HSE06 gives RuCu3Ni2 (space group P3m1) (remark: doubtful) a ΔEf of 0.1 eV/atom.
PET-OMat-S (machine-learned potential) predicts that W2V (space group C2/m) has a ΔEf of -0.1 eV/atom.